Pt4Cu5Al [P-1] was studied in r2SCAN, where its interband ε2 averaged over 800–2500 nm equals 27.
Within r2SCAN, Ti6O2N [Pnnm] is found to have an interband ε2 averaged over 800–2500 nm of 31.
Within r2SCAN, Zr8C3O2 [C2/m] is found to have an interband ε2 averaged over 800–2500 nm of 32.
Within r2SCAN, Zr2TiRu5B2 [P4/mbm] is found to have an interband ε2 averaged over 800–2500 nm of 24.
Sn5SbSe4 [I4/m] was studied in r²SCAN+rVV10, where its interband ε2 averaged over 800–2500 nm equals 28.
Within r2SCAN, HfRh3Ge2 [P63/mmc] is found to have an interband ε2 averaged over 800–2500 nm of 26.
Ba3Pd3Sn [Cmcm] was studied in r2SCAN, where its interband ε2 averaged over 800–2500 nm equals 29.
Within r2SCAN, NiPdAu2 [P4/mmm] is found to have an interband ε2 averaged over 800–2500 nm of 61.